- gaseous Zr(tBu)(OMe)3⁻, doublet, anion of: (tert-butyl)trimethoxozirconium: ωB97X-D3(BJ) (remark: the ion is at best metastable) maximum spin population on one MeO ligand (Hirshfeld) 0.06